Computed values

At the ωB97M-V//ωB97X-D3(BJ) level, the gas-phase dissociation HfCp(OH)2⁺ → Hf(OH)2 + Cp⁺ (remark: not checked against measurements) shows a dissociation energy D_0 of 6.65 eV. At the ωB97M-V//ωB97X-D3(BJ) level, the unimolecular decomposition of the free NFBr2 cation to Br + NFBr⁺ (remark: not checked against measurements) shows a dissociation energy D_0 of 1.73 eV. According to ωB97M-V//ωB97X-D3(BJ), the gas-phase dissociation HfCp2(OMe)⁺ → HfCp2 + OCH3⁺ (rearranged) (remark: not checked against measurements; a ground state's spin is unsure) has a dissociation energy D_0 of 6.85 eV. At the ωB97M-V//ωB97X-D3(BJ) level, the gas-phase dissociation FeI2(CO)4⁺ (rearranged) → FeI(CO)4⁺ + I (remark: not checked against measurements; includes a large, rough spin-orbit shift) shows a dissociation energy D_0 of 1.42 eV. At the ωB97M-V//ωB97X-D3(BJ) level, the gas-phase dissociation AlH2(nPr)⁺ → AlH(nPr) + H⁺ (remark: not checked against measurements) shows a dissociation energy D_0 of 8.39 eV. According to ωB97M-V//ωB97X-D3(BJ), the gas-phase dissociation InHEt2⁺ → InEt2⁺ + H (remark: not checked against measurements) has a dissociation energy D_0 of 0.92 eV. At the ωB97M-V//ωB97X-D3(BJ) level, the gas-phase dissociation SeH(SMe)⁺ → Se(SMe)⁺ + H (remark: not checked against measurements) shows a dissociation energy D_0 of 2.95 eV. At the ωB97M-V//ωB97X-D3(BJ) level, the gas-phase dissociation CuCp(OH2)⁻ (in loosely held pieces) → Cu(OH2)⁻ (as loosely held pieces) + Cp (remark: not checked against measurements) shows a dissociation energy D_0 of 1.95 eV.